Simulation summary

Task: estimate the PBEsol on HSE06 geometries result for a Ti–B defect pair (Ti_Si–B_Si) in beta-Si3N4 (charge 0, spin 1/2, about Cs symmetry, nucleus: Ti with 4 N at 1.86 to 1.96 Å, part of the defect, 1.96 Å from the atom with the most spin) (remark: not checked against measurements).
Answer: nuclear quadrupole coupling constant C_Q of ⁴⁷Ti 23.5 MHz

Task: estimate the DD-PBE0 on HSE06 geometries result for a Ti–S defect pair (Ti_Al–S_N) in wurtzite AlN (charge +1, spin 1/2, about Cs symmetry, nucleus: Ti with 4 N at 1.91 to 2.38 Å and 1 S at 2.36 Å, part of the defect and with the most spin) (remark: not checked against measurements).
Answer: nuclear quadrupole coupling constant C_Q of ⁴⁷Ti -31.4 MHz

Task: estimate the HSE06 result for a Ti dopant on a Ga site (Ti_Ga) in zinc-blende GaAs (charge 0, spin 1/2, about D2d symmetry, nucleus: Ti with 4 As at 2.51 to 2.52 Å, part of the defect and with the most spin) (remark: not checked against measurements).
Answer: nuclear quadrupole coupling constant C_Q of ⁴⁷Ti 38.6 MHz and asymmetry parameter of the electric-field-gradient (EFG) tensor 0.00

Q: What does DD-PBE0 on HSE06 geometries give for a vacancy–Ti defect pair (V_Hf–Ti_Hf) in HfSiO4 in I41/amd, #141 (charge -1, spin 1/2, about C1 symmetry, nucleus: Ti with 7 O at 1.81 to 2.15 Å, part of the defect, 4.0 Å from the atom with the most spin) (remark: not checked against measurements; this charge is never the stable one)?
A: The nuclear quadrupole coupling constant C_Q of ⁴⁷Ti is -50.8 MHz.

Q: What does DD-PBE0 on HSE06 geometries give for F on O's site next to Ti on Ga's site in β-Ga2O3 in C2/m (charge +1, spin 1/2, on the O site with 3 Ga at a mean 1.91 Å and the Ga site with 6 O at a mean 2.00 Å, about C1 symmetry, nucleus: Ti with 5 O at 1.95 to 2.14 Å and 1 F at 2.14 Å, part of the defect and with the most spin) (remark: not checked against measurements)?
A: The nuclear quadrupole coupling constant C_Q of ⁴⁷Ti is -32.4 MHz.

Task: estimate the HSE06 result for a Ti dopant on a Ge site (Ti_Ge) in alpha-quartz GeO2 in P3121, #152 (charge +1, spin 1/2, about C1 symmetry, nucleus: Ti with 4 O at 1.76 to 1.99 Å, part of the defect, 1.99 Å from the atom with the most spin) (remark: not checked against measurements; a lower, rearranged state exists).
Answer: nuclear quadrupole coupling constant C_Q of ⁴⁷Ti 60.8 MHz and asymmetry parameter of the electric-field-gradient (EFG) tensor 0.33

Task: estimate the DD-PBE0 on HSE06 geometries result for a Ti–Ga defect pair (Ti_Mg–Ga_Mg) in B1 MgO (charge -1, spin 1, about C2v symmetry, nucleus: Ti with 6 O at 2.16 to 2.28 Å, part of the defect and with the most spin) (remark: not checked against measurements).
Answer: nuclear quadrupole coupling constant C_Q of ⁴⁷Ti -43.8 MHz

Q: What does PBEsol on HSE06 geometries give for Rh on Ti's site in rutile TiO2 in P42/mnm (charge +1, spin 1, about Cs symmetry, nucleus: Ti with 6 O at 1.82 to 2.16 Å, 3.66 Å from the atom with the most spin, mean of 2 alike) (remark: not checked against measurements)?
A: The nuclear quadrupole coupling constant C_Q of ⁴⁷Ti is -23.9 MHz.